{"compound": "the gas-phase oxidative addition Ir(EtCp) + NH3 → IrH(EtCp)(NH2)", "method": "r2SCAN-D4//ωB97X-D3(BJ)", "remark": "the same calculation in ωB97M-V missed its lab check on activation energies; strong spin-orbit coupling is left out", "activation enthalpy at 298 K (from separated reactants, triplet path) [kJ/mol]": -89.2}
{"compound": "gas-phase oxidative addition of N2H4 to CuCl to form Cu(NH2)2Cl", "method": "PW6B95-D3(BJ)//ωB97X-D3(BJ)", "remark": "the same calculation in ωB97M-V missed its lab check on activation energies; spin-contaminated", "activation enthalpy at 298 K (from separated reactants, singlet path) [kJ/mol]": 3.9}
{"compound": "gas-phase reaction Hf(N(CH3)2)3Cp + cyclo[CH2SiH2CH2SiH2] → Hf(CH2SiH2CH2SiH2N(CH3)2)(N(CH3)2)2Cp", "system": "second reactant: a molecular model of a carbosilane ring of two Si; surface modeled: a low-k organosilicate", "method": "PBE0-D3(BJ)//ωB97X-D3(BJ)", "remark": "not checked against measurements; another of the model's groups binds in the highest saddle, which may lie too low", "activation enthalpy at 298 K (from separated reactants, singlet path) [kJ/mol]": 46.3}
{"compound": "gas-phase reaction Sr(OiPr)2 → SrH(OiPr) + Me2CO", "method": "CCSD(T)//ωB97M-V", "remark": "not checked against measurements; the saddle lies below the separated products", "activation enthalpy at 298 K (one step) [kJ/mol]": 128.1}
{"compound": "gas-phase reaction Zr(NMe2)3(NiPr2) → ZrH(NMe2)3 + iPrN=CMe2", "method": "PBE0-D3(BJ)", "remark": "not checked against measurements; the saddle lies below the separated products", "activation enthalpy at 298 K (one step) [kJ/mol]": 154.2, "activation entropy at 298 K and 1 bar (one step) [J/(mol K)]": -17}
{"compound": "gas-phase reaction Al(Me-amd)I2 → Al(CH3)I2 + CH3NCNCH3", "system": "Me-amd: N,N'-dimethylacetamidinate", "method": "optB88-vdW//PBE0-D3(BJ)", "remark": "the same calculation in ωB97M-V missed its lab check on main-group barriers; the saddle lies below the separated products; a bond opens before this saddle, over an unknown barrier", "activation enthalpy at 298 K (one step) [kJ/mol]": 228.9}
{"compound": "gas-phase reaction MoOBr4 + H2 → Mo(O)HBr3 + HBr", "method": "CCSD(T)//PBE0-D3(BJ)", "remark": "not checked against measurements", "activation enthalpy at 298 K (one step, from separated reactants) [kJ/mol]": 111.3}
{"compound": "gas-phase reaction MoEt6 → MoHEt5 + C2H4", "method": "ωB97M-V//PBE0-D3(BJ)", "remark": "not checked against measurements", "activation enthalpy at 298 K (one step) [kJ/mol]": 80.0, "Gibbs energy of activation at 298 K and 1 bar (one step) [kJ/mol]": 79, "Gibbs energy of activation at 500 K and 1 bar (one step) [kJ/mol]": 77, "Gibbs energy of activation at 700 K and 1 bar (one step) [kJ/mol]": 75}